With r2SCAN+rVV10+SOC, we obtain for VRh [P4/mmm] a density of states within about 0.4 eV of the Fermi level of 1.031 states/eV per atom.
With HSE06, we obtain for a tungsten atom occupying a cobalt lattice site in CsCl-type CoSi [Pm-3m, cubic] (12.5% W-doped) a density of states within about 0.4 eV of the Fermi level of 0.178 states/eV per atom, a spin polarisation near the Fermi level of 36.16 %, a net spin moment of the cell of 5.374 μB and a largest spin moment on one atom of 1.130 μB.
With optB86b-vdW, we obtain for an antimony atom occupying a tin lattice site in Cu3Au-type SnPt3 (substitution level 1/8) a density of states within about 0.4 eV of the Fermi level of 0.351 states/eV per atom.
Calculations on a gallium atom occupying a tin lattice site in Sn2Ag5Au5 [C2/m, monoclinic] (substitution level 1/6) with SOGGA11 yield a density of states within about 0.4 eV of the Fermi level of 0.293 states/eV per atom.
Calculations on Mo3TaS7Se [P3m1, trigonal] with r2SCAN yield a density of states within about 0.4 eV of the Fermi level of 0.188 states/eV per atom.
With r2SCAN+SOC, we obtain for a niobium atom occupying a vanadium lattice site in NiV3 [Pm-3n, cubic] (substitution level 1/24) a density of states within about 0.4 eV of the Fermi level of 1.265 states/eV per atom.
Calculations on an indium atom occupying a platinum lattice site in Cu3Au-type Pt3Ti (16.7% In-doped) with r2SCAN (remark: doubtful: the average over energy may be far from the value at the Fermi level itself, and can even change the other way) yield a density of states within about 0.4 eV of the Fermi level of 0.940 states/eV per atom.
With MS-B86bl, we obtain for a potassium atom occupying a scandium lattice site in rock-salt ScS [Fm-3m, cubic] (substitution level 1/16) a density of states within about 0.4 eV of the Fermi level of 0.495 states/eV per atom.